First-principles data

formula; symmetry; theory; result
Cu5Mn2O2(PO4)4; C2; r2SCAN+U; electron effective mass along b 4.2 m₀
CuSi; Pnma; r2SCAN; "CIELAB lightness L* 83; redness (a*) -2; CIE b* -3; CIELAB chroma C* 3"
tetragonal Ga3Sm5; I4/mcm, No. 140; r2SCAN; "mean Bader atomic volume of samarium 24.2 Å3; mean Bader atomic volume of gallium 32.1 Å3"
monoclinic Zn2RuY2; C2/m, No. 12; r2SCAN; "4d-projected local density of states at the Fermi level per eV per yttrium atom 0.90; 4d-projected local density of states at the Fermi level per eV per ruthenium atom 0.64; 3d-projected local density of states at the Fermi level per eV per zinc atom 0.013"
orthorhombic LaBa3S4; Cmmm, No. 65; r2SCAN+rVV10; ρ × λ (worst axis) 38.1 ×10⁻¹⁶ Ω m²
rhombohedral Zr6CI12; R-3, No. 148; r2SCAN+rVV10; "electron effective mass m_n* (density of states) 3.6 m₀; conduction-band effective DOS at 300 K 1.7e+20 cm^-3; energy offset of the second conduction band from the first 0.05 eV; hole effective mass m_p* 1.7 m₀; hole DOS effective mass 5.0 m₀; effective density of states in the valence band at 300 K 2.8e+20 cm^-3"
rhombohedral Sn2CuPd4Sr; R-3m, No. 166; r2SCAN; bandgap calculated with spin–orbit coupling (SOC) 0.00 eV
Nd3NS3; Pnma; r2SCAN shifted to the HSE06 gap; "long-wavelength index of refraction 2.55; electronic part of the relative permittivity (ε_el) 6.49; n at 589 nm 2.74; double refraction at long wavelengths 0.016; Δn(589 nm) 0.013; E_onset (direct absorption, α = 1/μm) 2.61 eV"